Computed values

* InGaZnO4 in the amorphous phase, Zn atom (bonded to 4 O; to 3 O without the defect; 3.12 Å from the defect) at interstitial H (charge -1; as a hydroxyl; nearest metals Ga at 2.4 Å, In at 2.5 Å, In at 2.7 Å, In at 2.9 Å and In at 3.1 Å): r2SCAN (remark: such values missed their lab check; a learned potential made the glass; metals trap two of the electrons, and in HSE06 such forms are almost never as stable as charge +1; includes a lasting rearrangement of the glass) ⁶⁷Zn quadrupole coupling constant (C_Q) 18.9 MHz, EFG asymmetry parameter η 0.80